First-principles data

With r2SCAN, we obtain for a Ga atom (bonded to 4 O at 1.83 to 1.90 Å) in low-density a-InGaZnO4 (ρ = 5.24 g/cm³) (sample 5, generated by quenching, no defect introduced) (remark: such values missed their lab check; a learned potential made the glass) a ⁷¹Ga C_Q of 11.8 MHz and an EFG asymmetry parameter η of 0.51.

With PBE0-D3(BJ)/SMD//B3LYP-D4, we obtain for the aqueous Si(OH)2F-OSiH3 + OH⁻ reaction (Si–O cleavage, SiO2 cluster model) (2 additional explicit water molecules, 1 M etchant, associative mechanism) (remark: this method missed its lab check) a ΔG(separated reactants → reactant complex) at 25 °C of -37.9 kJ mol⁻¹, an activation free energy from the separated reactants to the first transition state (Si–O bond formation) at 25 °C of 21.4 kJ mol⁻¹, a Gibbs free energy of the intermediate (adduct) relative to the separated reactants at 25 °C of -31.8 kJ mol⁻¹, a Gibbs energy at 25 °C of the second transition state, where the silicon–oxygen bond breaks, referenced to infinitely separated reactants of -4.2 kJ mol⁻¹ and a free energy of the product complex with respect to the isolated reactants at 25 °C of -37.5 kJ mol⁻¹.

With r2SCAN, we obtain for vacant O site in amorphous In–Ga oxide (In:Ga = 1:2) (180-atom cell, configuration 5) (remark: a learned potential made the glass; not checked against measurements; the RPA puts such levels lower in energy) a (+2/0) charge transition level below the conduction band minimum, between the most stable site of each charge state of -0.37 eV.

With rev-vdW-DF2//r²SCAN+rVV10, we obtain for the reaction Hf(NMe2)4 → HfC8H24N4(H)* (in which the surface's O-H bond parts, with what it took from the surface in brackets; Hf(NMe2)4 = tetrakis(dimethylamido)hafnium) at a full inhibitor layer of trimethoxy(phenyl)silane (bound by SiPh(OMe)3 + H* → SiC8H11O2* + CH4O; 2.5 per nm²) on amorphous HfO2 with 6.7 OH per nm² (1.19 nm² cell) (remark: not checked against measurements; a product has no bond to the surface, and might desorb; a surface atom is drawn up, over an unknown barrier; one patch of a glass that a learned potential made) a ΔE, separated reactants → adsorbed products of 0.82 eV.

With TASK on r²SCAN geometries, we obtain for carbon-doped Si3Ge (P-4m2) with [C_Ge] = 1.5×10²¹ cm⁻³ (12.5% of that sublattice) (ordered alloy phase, periodic dopants in the neutral charge state, undoped r2SCAN lattice vectors, spin-orbit effects omitted) (remark: not checked against measurements) a cell volume times rms matrix element of the dopant potential between conduction states separated by 1.14 Å⁻¹ and lying 0.20 eV from the band edge of 10 eV Å³.

With rev-vdW-DF2, we obtain for the band of the O-H stretch of OH bonded to Si (one mode per cell) at the reacting site after the step O-HfCl3* + N2H4 → O-HfCl2(NHNH2)* + HCl (earlier: HfCl4 binds at O-H and loses Cl as HCl) on SiO2(101) (α-cristobalite, 4.9 single silanols/nm²) (1.6 nm² per periodic cell) (remark: not checked against measurements; the product may have lower forms) an IIR per cell (E ⊥ surface) of 5.8 km/mol.

Calculations on the CoCl⁺ + H dissociation channel of the isolated, rearranged CoHCl⁺ ion with ωB97M-V//ωB97X-D3(BJ) (remark: not checked against measurements) yield an energy change on dissociation at 0 K of 2.87 eV.

Calculations on the etch step (*Si)2(*SiF)Si• + ClF3(g) → (*Si)2(*SiF)SiF + ClF2(g) (the dangling bond taking F from ClF3) on Si(100)-(2×1), with one F on each dimer atom (1.18 nm² cell) with rev-vdW-DF2//r²SCAN+rVV10 (remark: not checked against measurements) yield an E_ads before reaction (negative = bound) of -0.42 eV.

With r²SCAN+rVV10, we obtain for Pca2_1 HfO2:(La,Sc) with 6.25% La and 6.25% Sc on the cation sublattice and 3.12% charge-compensating V_O on the O sublattice (at zero stress, one Hf28La2Sc2O62 SQS realization, spatially uniform switching, roles of polar and spacer layers exchanged) a mean anion displacement relative to the cations of 0.491 Å and a path-averaged dynamical charge of the anion of -1.95 e.

With ωB97X-D3(BJ), we obtain for gaseous Mg(NMe2)⁺ (triplet, cation of: (dimethylamido)magnesium) (remark: a ground state's spin is unsure) a zero-point energy of 2.177 eV.

With ωB97X-D3(BJ), we obtain for gaseous Ta(NEt)F3 (name: (ethylimido)trifluorotantalum) a Ta Hirshfeld charge of 0.93 e, a Hirshfeld charge on the ethylimido ligand of -0.23 e and a Hirshfeld charge on each F atom of -0.23 e.

Calculations on H at an interstitial site in amorphous In-Zn oxide (In:Zn = 1:1 at. ratio) (site mean) with HSE06 (relaxed in HSE06) (remark: a learned potential made the glass; not checked against measurements; in r2SCAN it would probably ionise first at some sites; a larger cell would probably lower r2SCAN's barrier at some sites) yield a minimum single-hop migration barrier of H among metal sites, q = -1 of 0.81 eV.

With r²SCAN+rVV10//rev-vdW-DF2, we obtain for Pt adlayer on PtSi(011) with Si termination, indexed with b < a < c (slab cell with a surface area of 1.58 nm²) (remark: not checked against measurements; the surface itself rearranges; at best metastable in rev-vdW-DF2; lies above a mixture of thinner and denser layers in rev-vdW-DF2) an E_f per adsorbate at 5.1 nm⁻² (average, referenced to bulk Pt) of 0.16 eV.

With r2SCAN, we obtain for one O atom captured by the Al monovacancy in cubic CoAl in Pm-3m (O with 1 Co and 4 Al neighbors, one Co having left its site to become an antisite on the Al sublattice) (remark: not checked against measurements; run without spin, though r2SCAN would give the crystal moments; run without spin, though it lies lower with spin) an interstitial O–vacancy binding energy without zero-point correction (positive = attractive) of 1.91 eV and a ZPE-corrected binding energy of interstitial oxygen to the vacancy (positive for attraction) of 1.90 eV.

Calculations on gaseous ZrEt3 (name: triethylzirconium) with ωB97M-V//ωB97X-D3(BJ) (remark: not checked against measurements) yield an adiabatic EA of 0.47 eV.

Calculations on Hf0.5Zr0.5O2:Ti (Pca2₁, Ti on 6.25% of cation sites) ((111) film with εxx = εyy = -2% in the film plane, one Hf15Zr15Ti2O64 SQS supercell, all polar units switched together via the tetragonal phase) with HSE06 on r²SCAN+rVV10 geometries yield a theoretical electronic band gap (at the transition state) of 4.7 eV.